ordered AlSb0.75As0.25 (space group P-43m), O_As center, chemically ordered alloy by DFT-HSE06 (remark: spin-orbit coupling matters here, and is left out; this method missed its lab check) → (+1/-1) transition level above the valence band 0.79 eV, (+1/-1) transition level below the conduction band 0.64 eV
Langmuir–Hinshelwood step Al(N(CH3)2)* + H* → Al* + HN(CH3)2* on RuAl(110) (Al/Ru termination) by harmonic transition-state theory on r²SCAN+rVV10//rev-vdW-DF2 (remark: the same calculation in rev-vdW-DF2 missed its lab check on barriers; the saddle is only one stage's, and another may be higher; DFT didn't follow the whole path; the slab's lower magnetic state isn't used) → log10 of the forward rate constant in s⁻¹ at 200 °C, per site at unit coverages -3.1, log10 of the forward rate constant in s⁻¹ at 300 °C, per site at unit coverages -0.4, log10 of the forward rate constant in s⁻¹ at 400 °C, per site at unit coverages 1.5, log10 of the reverse rate constant in s⁻¹ at 300 °C, per site at unit coverages 6.1
amorphous gallium zinc oxide with an atomic Ga:Zn ratio of 5:1, O atom (neighbours Ga at 1.88 Å (which has 4 O), Ga at 1.90 Å (3 O), Zn at 2.03 Å (4 O), Ga at 2.21 Å (5 O); 2.71 Å from the defect) at interstitial H (charge -1; as H on metal; nearest metals Ga at 1.5 Å, Ga at 2.7 Å, Ga at 2.8 Å, Ga at 3.2 Å and Zn at 3.4 Å) by DFT-r2SCAN (remark: not checked against measurements; a learned potential made the glass; usually not the lowest form at this charge; without the cell's charged background, about 0.2 eV higher per unit of positive charge; with the core hole its sign may differ) → initial-state oxygen 1s core-electron binding energy minus its mean value in the film without defects 0.67 eV, initial-state oxygen 1s core-electron binding energy minus that of the same atom without the defect 0.56 eV
gallium nitride (GaN), Sn_Ga–Ca_Ga pair, +1 charge state, S = 1/2, symmetry close to C1 by PBEsol on HSE06 geometries → combined contribution of all calcium atoms to the net spin magnetisation 0.03 electrons, combined contribution of all gallium atoms to the net spin magnetisation 0.00 electrons, combined contribution of all nitrogen atoms to the net spin magnetisation 0.97 electrons, combined contribution of all tin atoms to the net spin magnetisation 0.00 electrons
W on Hf's site near the interface of monoclinic HfO2(001) on amorphous SiO2, 1.1 Å into the monoclinic HfO2 from interface 2, at a site bonded to 7 O by DFT-HSE06 (remark: one site in one model; this method missed its lab check) → isotropic part of the 183W hyperfine tensor at the atom with the largest spin, charge state 0 -151.7 MHz
amorphous In-Ga-Zn oxide (In:Ga:Zn = 2:3:1), O atom (bonded to 2 In and 1 Zn; to 3 In without the defect; 1.66 Å from the defect) at interstitial H (charge -1; as a hydroxyl; nearest metals Zn at 2.2 Å, In at 2.4 Å, In at 2.6 Å, In at 2.8 Å and Ga at 3.3 Å) by HSE06 on r²SCAN geometries (remark: such values missed their lab check; a learned potential made the glass; metals trap two of the electrons, and in HSE06 such forms are almost never as stable as charge +1) → oxygen-17 quadrupolar coupling C_Q 4.53 MHz
monoclinic HfO2 (space group P21/c), N on O's site next to Nb on Hf's site, charge -1, spin 1/2, on the O site with 4 Hf at a mean 2.20 Å, about C1 symmetry, nucleus: Hf with 6 O at 2.06 to 2.25 Å and 1 N at 2.12 Å, 3.34 Å from the atom with the most spin, mean of 2 alike by r²SCAN on HSE06 geometries → Voronoi atomic spin population ρ 0.009 electrons
amorphous gallium zinc oxide with an atomic Ga:Zn ratio of 1:1, O atom (bonded to 2 Ga and 2 Zn; to 2 Ga and 1 Zn without the defect; 2.44 Å from the defect) at an O vacancy holding two H (charge +2; as one H on metal and a hydroxyl; the missing O was bonded to 2 Ga and 1 Zn; nearest metals Ga at 1.7 Å, Ga at 1.9 Å, Zn at 2.3 Å, Zn at 2.7 Å and Ga at 3.4 Å) by HSE06 on r²SCAN geometries (remark: such values missed their lab check; a learned potential made the glass) → oxygen-17 quadrupolar coupling C_Q -2.65 MHz
titanium disilicide (TiSi2) (space group Cmcm), freestanding NW (wire axis ∥ [100], D = 1.47 nm), 42 atoms per unit cell, composition Ti14Si28 by PBEsol on rescaled r²SCAN geometries (remark: functionals differ widely on its moments; its moments gain little, and may vanish with more k-points) → highest atom-resolved magnetic moment 0.00 Bohr magnetons
α-quartz silica, V_O–Zr_Si pair, total magnetization (μB): 0 for q = +2, 1 for q = +1, metastable minimum for q = +1 by HISS (remark: it has rearranged away from the named sites; one charge is never the lowest (negative U); an unsure charge correction; this method missed its lab check) → (+2/+1) double donor level above the valence band 5.24 eV, (+2/+1) double donor level below the conduction band 3.73 eV
copper dialuminide (CuAl2) (space group I4/mcm), Si randomly substituted for Al, mean over directions with stationary atoms, defect-to-lattice-site ratio 11.9:100, or 18% of the aluminum positions by r²SCAN + Kubo-Greenwood on PBEsol geometries → ρ0 13.9 micro-ohm cm, concentration-normalised residual resistivity of the defects 1.2 μΩ cm per % of sites
a free-standing (001) film of 6 cation layers cut from tetragonal (P42/nmc) ZrO2, indexed on a 3.6 × 3.6 × 5.2 Å cell, with 2 HF taken up on each face per 26 Å² cell by HSE06 on r²SCAN+rVV10 geometries (remark: not checked against measurements; the bare film is only metastable; it may have no barrier to the lower form; sensitive to the arrangement of H; only metastable) → shift in bulk-based ionization potential from the bare-slab value (averaged over both surfaces) -0.02 eV
Tm:Hf0.5Zr0.5O2 in the antipolar Pbca phase, 12.5 cation% Tm, with compensating V_O on 3.12% of O sites, cell and ions relaxed to zero stress, single Hf14Zr14Tm4O62 SQS cell by DFT-r2SCAN (remark: not checked against measurements) → energy relative to the polar orthorhombic Pca2_1 phase -0.9 meV per formula unit
product complex of the gas-phase ligand exchange PtH(MeCp)(CH3)2 + AlH3 → PtH2(MeCp)(CH3) + AlH2(CH3), singlet spin state by r²SCAN-D4//ωB97X-D3(BJ) (remark: not checked against measurements) → ΔH(298 K) relative to separated reactants -122.4 kJ mol⁻¹
amorphous indium gallium oxide with an atomic In:Ga ratio of 1:1, O atom (bonded to 3 In at 2.03 to 2.10 Å), defect-free, melt-quenched sample 7 by r²SCAN with semicore states (remark: such values missed their lab check; a learned potential made the glass) → oxygen-17 quadrupolar coupling C_Q 4.64 MHz
amorphous indium zinc oxide with an atomic In:Zn ratio of 1:2, O atom (bonded to 1 In and 3 Zn; 3.59 Å from the defect) at an O vacancy (charge +2; the missing O was bonded to 1 In and 3 Zn; nearest metals Zn at 1.8 Å, In at 2.5 Å, Zn at 2.5 Å, Zn at 2.6 Å and In at 3.3 Å) by HSE06 on r²SCAN geometries (remark: such values missed their lab check; a learned potential made the glass; includes a lasting rearrangement of the glass) → oxygen-17 quadrupolar coupling C_Q 1.84 MHz
interstitial B at the Σ11 (113)[1-10] symmetric tilt grain boundary in fluorite CoSi2, with 1.07 solute atoms per square nanometre by DFT-r2SCAN (remark: not checked against measurements; the solute's site lies off the boundary plane) → segregation energy relative to the equivalent site in bulk CoSi2 (negative if bound), most stable site -0.01 eV
reconstructed a-Al2O3 surface with F, one impact of a neutral 5 eV H atom, θ = 0°, impact point 0.1 Å from the uppermost Al atom, impact parameter 0.84 Å to an F at +1.3 Å and 0.10 Å to an Al at 0 Å relative to the top, Ts = 0 K, at the instant of maximum projectile force by RPBE on r²SCAN geometries (remark: not checked against measurements; one trajectory, not a mean; a learned potential made the glass) → system potential energy measured from that of the unperturbed target and the free projectile 2.56 eV
amorphous In-Ga-Zn oxide (In:Ga:Zn = 1:1:4), Ga atom (bonded to 4 O; to 5 O without the defect; 3.96 Å from the defect) at an O vacancy (charge +2; the missing O was bonded to 4 Zn; nearest metals Zn at 1.9 Å, Zn at 2.0 Å, Zn at 2.2 Å, Zn at 2.5 Å and Zn at 3.4 Å) by DFT-r2SCAN (remark: such values missed their lab check; a learned potential made the glass; includes a lasting rearrangement of the glass) → ⁷¹Ga NMR quadrupolar coupling parameter C_Q -18.2 MHz, quadrupolar asymmetry parameter ηQ 0.63
Er:Hf0.5Zr0.5O2 in the antipolar Pbca phase, 6.25 cation% Er, with compensating V_O on 1.56% of O sites, Hf15Zr15Er2O63 SQS supercell, one configuration, matched to the polar phase's (001) plane at -2% biaxial strain, own lowest-energy orientation by DFT-PBEsol (remark: not checked against measurements) → total energy difference with respect to the Pca2_1 ferroelectric film -39.8 meV per formula unit
oxygen vacancy with 2 incorporated hydrogen atoms near the interface of amorphous La2O3 on amorphous SiO2, depth in a-SiO2 = 1.6 Å, relative to interface 1 by DFT-r2SCAN (remark: one site in one model; not checked against measurements) → binding energy (positive if bound) relative to 2 separate atoms of interstitial H 3.5 Å into the amorphous SiO2, Fermi level at the CBM of amorphous La2O3 0.01 eV
wurtzite AlN (space group P63mc), Li on Al's site next to Zn on Al's site, in its lowest form at each charge by DFT-HSE06 (remark: the spin is unsure; its two charges lie on unlike sites or axes; not checked against measurements) → (0/-1) charge transition level above the VBM at -1.5% hydrostatic volume change 0.910 eV, (0/-1) charge transition level above the VBM at +1.5% hydrostatic volume change 0.912 eV, Fermi level above EV at which the stable charge state changes between 0 and -1, with -2% biaxial strain in the (001) plane 1.091 eV, Fermi level above EV at which the stable charge state changes between 0 and -1, with +2% biaxial strain in the (001) plane 0.745 eV, (0/-1) charge transition level above the VBM at -1% strain under uniaxial stress along [100], most favorable defect orientation 0.937 eV, (0/-1) charge transition level above the VBM at +1% strain under uniaxial stress along [100], most favorable defect orientation 0.862 eV
a single Fe adatom on Hf(0001) by transition-state theory on r²SCAN+rVV10 with PBEsol's prefactor (remark: this method missed its lab check on barriers; the search for paths was incomplete; the adatom is metastable, as it's lower once it enters or rearranges the surface; functionals disagree on its spin; the slab's magnetism may be an artefact) → site-to-site jump frequency per path along the easiest direction at 25 °C 3.1e+11 s⁻¹
amorphous 1:3:6 indium-gallium-zinc oxide, Zn atom (bonded to 4 O; 3.78 Å from the defect) at an O vacancy (charge 0; the missing O was bonded to 2 Ga and 2 Zn; nearest metals Ga at 1.5 Å, Zn at 1.6 Å, Zn at 2.3 Å, Ga at 2.7 Å and Ga at 3.5 Å) by HSE06 on r²SCAN geometries (remark: such values missed their lab check; a learned potential made the glass) → ⁶⁷Zn quadrupole coupling constant (C_Q) -14.6 MHz
Cu_Ga defect near the interface between amorphous Al2O3 and the amorphous InGa3Zn2O8 beneath it, 0.4 Å deep in the a-InGa3Zn2O8 layer measured from interface 1, bonded to 4 O by DFT-HSE06 (remark: one site in one model) → net spin magnetic moment in charge state 0 0.00 Bohr magnetons, shortest bond distance from the Cu atom, to a neighbouring O, charge state 0 1.801 Å, IAO charge of the Cu atom, charge state 0 1.45 e
gas-phase reaction [Ba(OMe)2]2 → 2 Ba(OMe)2 by PBE0-D3(BJ) (remark: not checked against measurements) → ΔrS(298 K, 1 bar) 184 J/(mol K)
Al(111) (clean), band of the antisymmetric N-C stretch of CH3 bonded to N (mixed with the rock of CH3 bonded to N; the higher in wavenumber of 2 such; 4 modes per cell) at the reacting site after the step Hf(NMe2)4 → Hf(NMe2)3* + NMe2*, 1.1 nm² per periodic cell by r²SCAN+rVV10 (remark: such values missed their lab check in r2SCAN+rVV10; the product may have lower forms) → harmonic freq. (intensity-weighted avg.) 1158 cm⁻¹
ordered In0.5Al0.5P (space group P-4m2), Fe_Al center, chemical potentials referenced to the elemental phases by DFT-HSE06 (remark: a hybrid suits this metal reservoir poorly; not checked against measurements) → formation energy with the Fermi level at midgap 1.30 eV, equilibrium charge state for a mid-gap Fermi level -1 e, formation energy (charge 0, Fermi level at VBM) 1.70 eV, formation energy (charge -1, Fermi level at VBM) 2.44 eV
dimolybdenum carbide (Mo2C) (space group Pbcn), migration of the antimony interstitial, b > c > a by DFT-r2SCAN → Bader charge of Sb in the lowest-energy configuration -0.27 e, m_Sb, lowest-energy state 0 Bohr magnetons, defect relaxation volume in the ground state 23.2 Å³, closest Sb-Mo contact in the lowest-energy structure 2.46 Å, closest Sb-C contact in the lowest-energy structure 2.84 Å
t-PbTiO3(001) (space group P4mm) between VN(001) electrodes in short circuit, slab of 16 cation planes, bottom termination TiO2, top termination PbO, rock-salt VN electrodes adopting the film's in-plane lattice constant, abrupt, single-domain by RPBE on r²SCAN+rVV10 geometries (remark: not checked against measurements; the electrode is strained by up to 5.3%) → ΔE (Pup state minus P_down state) -0.24 J/m²
dissociation CH3CH2OH* → CH3CH2O* + H* on the Mo(110) surface precovered with 1.1 toluene molecules per nm², slab cell with a surface area of 1.75 nm² by r²SCAN+rVV10//rev-vdW-DF2 (remark: the same calculation in rev-vdW-DF2 missed its lab check on clean surfaces' barriers) → forward activation barrier from the adsorbed reactant 0.18 eV, reverse reaction barrier with respect to separately adsorbed products 1.97 eV
Co(acac)3 + O → Co(CH3C(O)CHC(CH2)O)(acac)2 + OH (reactants and products adsorbed on Co(0001)), acac: acetylacetonate by harmonic transition-state theory on rev-vdW-DF2 (remark: this method missed its lab check on barriers; the barrier may be far too high, as the path may not begin at the reactant's lowest pose; only an estimate, as no saddle converged) → log10 of the forward rate constant in s⁻¹ at 200 °C, per site at unit coverages 3.2, log10 of the forward rate constant in s⁻¹ at 300 °C, per site at unit coverages 4.9, log10 of the forward rate constant in s⁻¹ at 400 °C, per site at unit coverages 6.1, log10 of the reverse rate constant in s⁻¹ at 300 °C, per site at unit coverages 5.2